Relaxed structures from a DFT study of an adatom of Al on free-standing monolayer 1T-ZrS2

They can include metastable forms and reference structures, such as a clean host or a free molecule. Learned potentials proposed many of the starting structures, and made any amorphous part.

A slab (AlS72Zr36, charge -1), relaxed in HSE06:
109
Lattice="22.0655 0 0 -11.0328 19.1093 0 0 0 19" pbc="T T F"
S 1.9 1.107 7.192
S 20.153 1.112 7.21
S 11.031 16.904 7.21
S 5.532 1.082 7.338
S 16.529 1.081 7.343
S -0.009 4.27 7.315
S 3.698 4.272 7.324
S 18.362 4.272 7.333
S -7.357 16.984 7.346
S 9.195 1.068 7.379
S 12.869 1.069 7.387
S 7.359 4.259 7.379
S 11.033 4.254 7.386
S 14.702 4.259 7.387
S -1.854 7.446 7.368
S 1.843 7.447 7.368
S 5.521 7.441 7.383
S 9.195 7.438 7.4
S 12.868 7.438 7.4
S 16.538 7.44 7.393
S -3.686 10.623 7.402
S -0.004 10.628 7.396
S 3.678 10.625 7.401
S 7.358 10.618 7.401
S 11.03 10.611 7.409
S 14.702 10.616 7.401
S -5.523 13.795 7.391
S -1.842 13.806 7.404
S 1.836 13.808 7.405
S 5.516 13.798 7.4
S 9.194 13.767 7.367
S 12.863 13.766 7.37
S -3.677 16.99 7.376
S -0.001 16.991 7.4
S 3.673 16.992 7.384
S 7.345 16.986 7.355
Zr 11.028 19.106 8.404
Zr 3.698 0.023 8.732
Zr 18.361 0.022 8.746
Zr 1.853 3.193 8.71
Zr 20.203 3.194 8.728
Zr 9.189 15.888 8.736
Zr 12.87 15.886 8.736
Zr 7.357 0.008 8.815
Zr 11.032 0.009 8.83
Zr 14.707 0.011 8.826
Zr 5.515 3.186 8.801
Zr 9.191 3.18 8.822
Zr 12.873 3.18 8.827
Zr 16.546 3.185 8.811
Zr -0.003 6.36 8.772
Zr 3.673 6.363 8.803
Zr 7.353 6.359 8.823
Zr 11.031 6.355 8.835
Zr 14.709 6.359 8.83
Zr 18.384 6.363 8.813
Zr 5.511 9.546 8.831
Zr 9.192 9.54 8.843
Zr 12.871 9.54 8.847
Zr 16.549 9.547 8.834
Zr -1.841 9.55 8.825
Zr 1.833 9.552 8.823
Zr -7.346 12.73 8.836
Zr -3.676 12.745 8.835
Zr -0.003 12.747 8.843
Zr 3.67 12.746 8.838
Zr 7.342 12.731 8.84
Zr 11.03 12.718 8.844
Zr -5.517 15.934 8.805
Zr -1.842 15.938 8.836
Zr 1.838 15.94 8.841
Zr 5.511 15.934 8.817
S 0.002 1.998 10.115
S -9.298 18.105 10.117
S 9.3 18.104 10.127
S 3.641 2.104 10.192
S 18.422 2.103 10.205
S -1.827 5.263 10.213
S 1.825 5.258 10.208
S 5.501 5.294 10.249
S -0.002 8.466 10.243
S -7.394 14.889 10.234
S 7.392 14.888 10.239
S 11.031 14.894 10.212
S -5.561 18.061 10.224
S 5.555 18.059 10.233
S 7.338 2.118 10.257
S 11.029 2.119 10.265
S 14.72 2.119 10.269
S 9.185 5.3 10.268
S 12.873 5.3 10.269
S 16.558 5.295 10.263
S -3.676 8.479 10.264
S 3.67 8.476 10.258
S 7.347 8.484 10.268
S 11.029 8.485 10.281
S 14.714 8.487 10.273
S -5.522 11.679 10.271
S -1.846 11.672 10.271
S 1.838 11.67 10.27
S 5.517 11.676 10.275
S 9.193 11.679 10.275
S 12.869 11.682 10.277
S -3.698 14.871 10.26
S -0.005 14.867 10.277
S 3.69 14.869 10.267
S -1.852 18.05 10.265
S 1.844 18.051 10.274
Al -11.033 19.107 11.808
